We ran HSE06, with r2SCAN's spin-orbit correction on PbGe$_{3}$Se$_{4}$ (Pm) and found that its computed band gap energy E$_{g}$ of the photodiode material is 0.87 eV. When CaSb$_{2}$Te$_{4}$ (R$\bar{3}$m) (wavelength: 850, thickness: 1500, diameter: 30, bias: 3, gap: HSE06, bands: hse06, electron mobility: 120, hole mobility: 36) is calculated with HSE06, with r2SCAN's spin-orbit correction (remark: with an input set by hand), the computed band gap energy E$_{g}$ of the photodiode material is 0.53 eV. When Ba2CuO2Cl (R-3m) is calculated with HSE06, with r2SCAN's spin-orbit correction, the computed band gap energy E$_{g}$ of the photodiode material is 3.94 eV.